{"compound": "monoclinic SrPtAlGaSi", "space_group": "C2", "method": "PET-OMat-S (machine-learned potential)", "energy of mixing from SrPtAl2Si and SrPtGa2Si in the I4mm structure [meV/atom]": 5.470}